interstitial C near the interface of SiO2 on 4H-SiC(11-20), 0.7 Å into the 4H-SiC from interface 2, bonded to 1 C + 3 Si at charge +2, bonded to 1 C + 3 Si at charge -2 | TASK (remark: one site in one model; includes a wider rearrangement of the stack; the defect moves or rebonds away from this site; not converged with the cell's size; the same calculation in HSE06 missed its lab check) | transition level above valence band of 4H-SiC (0/-2): 2.05 eV
interstitial carbon near the 4H-SiC(0001)/Al2O3 interface, 4.0 Å past interface 2 into amorphous Al2O3 on the 4H-SiC(000-1) C face, bonds to 1 Al and 2 O when charged +2, to 5 Al when charged -4 | HSE06 (remark: one site in one model; includes a wider rearrangement of the stack; not converged with the cell's size; this method missed its lab check) | transition level above valence band of 4H-SiC (+2/0): 0.85 eV | transition level below conduction band of 4H-SiC (+2/0): 2.29 eV | transition level above valence band of amorphous Al2O3 (+2/0): 2.93 eV | transition level below conduction band of amorphous Al2O3 (+2/0): 2.51 eV